Simulation summary

SevenNet-0 (machine-learned potential) gives ordered NiGe₀.₅Si₀.₅ [P2₁/m] (ε_[010] = +2%, uniaxial) an energy relative to the unstrained structure of 0.628 meV per atom and a uniaxial normal stress (compression negative) of 0.812 GPa.
LDA gives PtCuSn₂ [Pnnm] ((001) plane strained biaxially by -3%) a DOS near EF (about ±0.2 eV) of 0.408 states/eV per atom.
r²SCAN+D3(BJ) gives MoReS₃Se [Pm] a unit-cell edge length a of 5.531 Å, a lattice constant b of 3.183 Å, a unit cell dimension c of 6.519 Å, a mass per unit volume of 6.912 g cm⁻³, an avg. NN distance rNN of 2.399 Å and a lattice angle β of the conventional cell of 106.8 °.
AM05 predicts that PtGe₂ [Pnnm] has a DOS near EF (about ±0.2 eV) of 0.373 states/eV per atom.
PBEsol predicts that MgZn3S4 [P3m1] (-0.75% biaxial strain in the (0001) plane) has a cell volume per atom of 19.8 Å^3/atom.
PBEsol gives LiAu₂ [P3̄m1] ((0001) plane strained biaxially by +3.6%) a DOS near EF (about ±0.2 eV) of 0.253 states/eV per atom, an average band velocity magnitude at EF of 11.57 10⁵ m/s and an average in-plane normal stress (+ tensile, − compressive) of 7.848 GPa.
LDA gives InTaO₂ [R3̄m] a DOS near EF (about ±0.2 eV) of 0.441 states/eV per atom and an average band velocity magnitude at EF of 6.061 10⁵ m/s.
PBE gives Sr2IrNiO6 [I4/m] (at 12 GPa) (remark: doubtful) a Fermi-level density of states of 0.209 states/eV per atom and a spin polarization near EF of 32.99 %.
PBE predicts that In2PAs [P-4m2] has a cell volume per atom of 28.0 Å^3/atom.
r2SCAN predicts that ordered Nb₀.₇₅Ta₀.₂₅O₂ [Cmmm] has a cell volume per atom of 11.8 Å^3/atom.
HSEsol predicts that Cs₂ZrBrI₅ [I4mm] has a theoretical smallest direct gap of 2.400 eV.
PBEsol predicts that CoSi [F-43m] has a cell volume per atom of 15.9 Å^3/atom.
LDA predicts that MgHg₃Zn₄S₈ [Pm] (ε_[100] = +0.75%, uniaxial) has a theoretical smallest direct gap of 0.517 eV.
PBE+D3(BJ) gives Mg₂PI [R3m] (remark: doubtful) a relative permittivity εr (electronic contribution, averaged over directions) of 5.732.
PBE gives CuPt-ordered GaInSb2 [R3m] a cell volume per atom of 33.6 Å^3/atom.
r2SCAN predicts that fluorite TiO₂ (remark: doubtful: it includes the strain energy of another functional's geometry) has an E − E(P6422) of 125.6 meV per atom.